DFT results

ScGaN2 (R-3m) (+2% uniaxial strain along [0001], other dimensions held) was studied in PBEsol, where its strain energy per atom equals 5.257 meV atom⁻¹ and its σ_uniaxial (tensile > 0) equals 8.348 GPa.
orthorhombic CuSi2P3 (Imm2) (-3% (100) biaxial strain, out-of-plane dimension fixed) was studied in PET-OMAD-S (machine-learned potential), where its strain energy per atom equals 24.82 meV atom⁻¹ and its mean in-plane normal stress in the tension-positive convention equals -8.007 GPa.
Within LDA, w-BN (P63mc) (+2.25% shear strain between [1-100] and [11-20]) is found to have a strain energy per atom of 3.839 meV atom⁻¹ and a shear stress of 9.476 GPa.
Within bond-order (force field), CdTe (under uniaxial strain of -0.8% in the [110] direction) is found to have a strain energy per atom of 0.297 meV atom⁻¹ and a σ_uniaxial (tensile > 0) of -0.348 GPa.
wurtzite SiC (under uniaxial strain of +2.4% in the [1-100] direction) was studied in r2SCAN, where its strain energy per atom equals 9.189 meV atom⁻¹ and its σ_uniaxial (tensile > 0) equals 11.87 GPa.
CdI2-type NiO2 (under uniaxial strain of +1.5% in the [1-100] direction) was studied in LDA, where its strain energy per atom equals 2.066 meV atom⁻¹ and its σ_uniaxial (tensile > 0) equals 5.035 GPa.
monoclinic HfS3 (P21/m) (under uniaxial strain of +2% in the [100] direction) was studied in r2SCAN+D3(BJ), where its strain energy per atom equals 2.655 meV atom⁻¹ and its σ_uniaxial (tensile > 0) equals 2.012 GPa.
Within Buckingham (force field), rutile TiO2 (P42/mnm) (+3.6% shear, axes [110] and [001]) is found to have a strain energy per atom of 5.032 meV atom⁻¹ and a shear stress of 4.421 GPa.
4H-ZnS (under uniaxial strain of +2% in the [11-20] direction) was studied in LDA, where its strain energy per atom equals 2.307 meV atom⁻¹ and its σ_uniaxial (tensile > 0) equals 1.966 GPa.
Within SCAN+rVV10, monoclinic SrAl4O7 (C2/c) (+2% (001) biaxial strain, out-of-plane dimension fixed) is found to have a strain energy per atom of 8.089 meV atom⁻¹ and a mean in-plane normal stress in the tension-positive convention of 5.028 GPa.
Within PET-OMAD-S (machine-learned potential), tetragonal TiPd7 (I4/mmm) (biaxially strained by +2.4% in the (100) plane) is found to have a strain energy per atom of 9.267 meV atom⁻¹ and a mean in-plane normal stress in the tension-positive convention of 4.083 GPa.
Within PBEsol, KNa2LaI6 (R3) (+1% biaxial strain in the (0001) plane) is found to have a strain energy per atom of 0.421 meV atom⁻¹ and a mean in-plane normal stress in the tension-positive convention of 0.159 GPa.
monoclinic InAlBP3 (Cm) (under uniaxial strain of -1.2% in the [010] direction) was studied in r2SCAN, where its strain energy per atom equals 1.272 meV atom⁻¹ and its σ_uniaxial (tensile > 0) equals -1.792 GPa.
tetragonal In2AlN3 (I-4m2) (+1.5% (001) biaxial strain, out-of-plane dimension fixed) was studied in PBEsol, where its strain energy per atom equals 5.728 meV atom⁻¹ and its mean in-plane normal stress in the tension-positive convention equals 4.742 GPa.
PtO2 (P63mc) (+1% biaxial strain in the (0001) plane) was studied in LDA, where its strain energy per atom equals 3.241 meV atom⁻¹ and its mean in-plane normal stress in the tension-positive convention equals 4.645 GPa.
Within r2SCAN, Ga5AlP4Sb2 (Pmm2) (+1.5% biaxial strain in the (001) plane) is found to have a strain energy per atom of 3.898 meV atom⁻¹ and a mean in-plane normal stress in the tension-positive convention of 1.784 GPa.
Within HSE06, trigonal SnGeSi4 (P3m1) (under uniaxial strain of +0.8% in the [0001] direction) is found to have a strain energy per atom of 0.744 meV atom⁻¹ and a σ_uniaxial (tensile > 0) of 1.300 GPa.
Within r2SCAN, rhombohedral SrAlInSnO6 (R3) (biaxially strained by +1% in the (11-20) plane) is found to have a strain energy per atom of 1.859 meV atom⁻¹ and a mean in-plane normal stress in the tension-positive convention of 2.030 GPa.
hexagonal AgCuAl2O4 (P-6m2) (-3.6% (0001) biaxial strain, out-of-plane dimension fixed) was studied in LDA+U, where its strain energy per atom equals 37.16 meV atom⁻¹ and its mean in-plane normal stress in the tension-positive convention equals -17.78 GPa.
tetragonal GeSe2 (I-42d) (biaxially strained by +1.5% in the (110) plane) was studied in PET-MAD-S 1.6 (machine-learned potential), where its strain energy per atom equals 1.651 meV atom⁻¹ and its mean in-plane normal stress in the tension-positive convention equals 0.622 GPa.
Within optPBE-vdW, orthorhombic ordered CsCuClI0.5Br0.5 (Amm2) (under uniaxial strain of +3% in the [001] direction) is found to have a strain energy per atom of 1.232 meV atom⁻¹ and a σ_uniaxial (tensile > 0) of 0.438 GPa.
Within LDA, rhombohedral Ca2LaNbO6 (R3) (biaxially strained by +1% in the (0001) plane) is found to have a strain energy per atom of 2.158 meV atom⁻¹ and a mean in-plane normal stress in the tension-positive convention of 2.607 GPa.
Within r2SCAN, alpha-NaFeO2-type SrHfN2 (biaxially strained by +1% in the (0001) plane) is found to have a strain energy per atom of 3.275 meV atom⁻¹ and a mean in-plane normal stress in the tension-positive convention of 3.869 GPa.
ScGaAl2N4 (P3m1) (-1% uniaxial strain along [0001]) was studied in LDA, where its strain energy per atom equals 0.900 meV atom⁻¹ and its σ_uniaxial (tensile > 0) equals -2.401 GPa.
Within SevenNet-l3i5 (machine-learned potential), monoclinic ordered Mg0.5Zn0.25Cd0.25Te (Pm) (biaxially strained by +2.4% in the (001) plane) is found to have a strain energy per atom of 6.319 meV atom⁻¹ and a mean in-plane normal stress in the tension-positive convention of 1.233 GPa.
Within PBEsol, trigonal ordered Mg0.5Zn0.5O (P3m1) (+2% (0001) biaxial strain, out-of-plane dimension fixed) is found to have a strain energy per atom of 7.649 meV atom⁻¹ and a mean in-plane normal stress in the tension-positive convention of 5.745 GPa.
Within mBEEF, cassiterite (SnO2) (under uniaxial strain of -3% in the [110] direction) is found to have a strain energy per atom of 15.93 meV atom⁻¹ and a σ_uniaxial (tensile > 0) of -13.28 GPa.
Within rVV10, TeS2 (C2) (+4.5% shear strain between [001] and [010]) (remark: doubtful: it relaxed to a cell whose proportions differ from the given one's by over 8%) is found to have a strain energy per atom of 4.685 meV atom⁻¹ and a shear stress of 1.232 GPa.
ZrGeO4 (I41/a) (+1.5% biaxial strain in the (001) plane) was studied in PET-MAD-S 1.6 (machine-learned potential), where its strain energy per atom equals 6.625 meV atom⁻¹ and its mean in-plane normal stress in the tension-positive convention equals 6.617 GPa.
Within PBEsol, monoclinic Cd5ZnSeS3Te2 (Cm) (-3% (010) biaxial strain, out-of-plane dimension fixed) is found to have a strain energy per atom of 19.31 meV atom⁻¹ and a mean in-plane normal stress in the tension-positive convention of -3.994 GPa.
Within rSCAN, trigonal GaAlNP (P3m1) (uniaxial ε_[11-20] = -2.25%, ε⊥ = 0) is found to have a strain energy per atom of 5.184 meV atom⁻¹ and a σ_uniaxial (tensile > 0) of -5.003 GPa.
Within BEEF-vdW, hexagonal ordered RbGaSi0.5Ge0.5 (P-6m2) (biaxially strained by +3% in the (0001) plane) is found to have a strain energy per atom of 14.99 meV atom⁻¹ and a mean in-plane normal stress in the tension-positive convention of 2.247 GPa.